DFT results

rhombohedral Ag₂HfO₃ (R3c, no. 161) | DFT (r2SCAN) | V/N 14.9 Å³/atom
monoclinic La₃CuO₆ (P2/m, no. 10) | r2SCAN+U+rVV10 | E_f -3.02 eV atom⁻¹